| Compound | Symmetry | Functional | Mixing enthalpy with respect to R-3m CsCl3 and R-3m CsI3 [meV/atom] |
|---|---|---|---|
| CsI2Cl | R-3m | TM | 124.5 |